Crystal	Space group	System	Functional	Remark	Result
Mn2S3	R-3c	-1% biaxial strain in the (0001) plane	PBEsol+DMFT	-	calculated bandgap energy 0.00 eV
monoclinic Ti4CoNiAl5	Pm	-1% biaxial strain parallel to (010)	HSE06	-	density of states within about 0.4 eV of the Fermi energy 0.386 states/eV per atom; total energy per atom referenced to zero strain 2.768 meV per atom; direction-averaged in-plane stress σip (positive for tension) -2.284 GPa
stannite-type MgCu2SnS4	-	-	PBEsol	-	ΔEf -0.63 eV/atom
cubic Ba4AsS3	Pm-3m	-	PET-MAD-S 1.6 (machine-learned potential)	-	vL (polycrystal) 4.081 km s⁻¹; speed of sound (shear waves, polycrystal) 2.377 km s⁻¹; elastic Debye temperature θD 242.1 K
tetragonal Na2HCl	P4/mmm	-	PBEsol	-	frequency of the lowest Γ-point optical mode (negative values denote imaginary frequencies) -49.42 cm⁻¹; average high-frequency dielectric constant 2.828; orientationally averaged refractive index in the long-wavelength limit 1.682; birefringence Δn (ne − no) -0.013
LuAuSnS3	Cmcm	-	PET-OMat-S (machine-learned potential)	-	B0 43 GPa
monoclinic C12Cl8N4S2	C2/m	pressure: 1 GPa	rVV10	doubtful: the gap is so narrow that the bands may be crossed or inverted	calculated direct band gap 0.062 eV
hexagonal Mo4HfSiN2	P-6m2	-	HSE06	-	calculated bandgap energy 0.00 eV
Pd7Ge2Si2	P3m1	-	r2SCAN	-	ρ 8.950 g/cc; ⟨dNN⟩ 2.462 Å; lattice parameter along the a axis 3.979 Å; c-axis length 12.80 Å; average distance from the Pd site to the atoms in its nearest-neighbour shell 2.869 Å
Cs5AuO2Te	P4/mmm	+1.5% uniaxial strain along [001]	HSE06	-	mean ε_trans -0.460 %
Ni6InSn2	C2/m	-	AM05	-	density of states within about 0.2 eV of the Fermi energy 0.731 states/eV per atom
orthorhombic V3C	Pnma	-	mBEEF	doubtful: it includes the strain energy of another functional's geometry	ΔE relative to Cmcm 26.58 meV per atom
rhombohedral Cr2InC	R3m	-	PBEsol	-	elastic Debye temperature θD 527.0 K
tetragonal TaCoGe	P4_222	-	PBEsol	-	ΔEf -0.12 eV/atom
Nd2MnReSn2	P-4m2	at 4.5 GPa	PBEsol+DMFT	-	largest long-lived d-shell local moment in the paramagnetic state 3.081 Bohr magnetons; largest unscreened (instantaneous) d-shell local moment 3.329 Bohr magnetons
orthorhombic La2Pd2Ag	Cmmm	-3% biaxial strain parallel to (001)	r2SCAN	-	distance from La to its farthest first-shell neighbor 3.427 Å; out-of-plane strain normal to (001) 3.026 %
triclinic C16H10ZnN4O2	P-1	-	r²SCAN+D3(BJ)	without LO-TO splitting	highest-frequency Γ mode without LO–TO splitting 3207 cm⁻¹
trigonal HfSn4Se10	P-3m1	-	SevenNet-0+D3(BJ) (machine-learned potential)	doubtful: it relaxed to a cell whose proportions differ from the given one's by over 8%	frequency of the lowest Γ-point optical mode (negative values denote imaginary frequencies) 11.93 cm⁻¹
hexagonal AuRhS2	P6_3/mmc	-	PBEsol	-	frequency of the lowest Γ-point optical mode (negative values denote imaginary frequencies) 32.11 cm⁻¹
orthorhombic RbAsS3	Immm	in the CsAsS3 lattice	HSE06	-	⟨dNN⟩ 2.452 Å; ⟨d⟩ from the Rb site to its 18 NNs 4.155 Å
trigonal InSeCl	P3m1	-	TASK	-	electron band mass 0.76 m_e
monoclinic FeSbTe	P2_1/c	+1.5% [100] uniaxial strain	PBEsol+DMFT	-	largest long-lived d-shell local moment in the paramagnetic state 0.098 Bohr magnetons; largest unscreened (instantaneous) d-shell local moment 1.663 Bohr magnetons
rhombohedral Ba6Ni5O15	R32	-	BEEF-vdW	-	average volume per atom 14.5 A^3/atom
NbCo6Al5	Cmmm	-	HSE06	-	net magnetic moment μ 0.36 μB/atom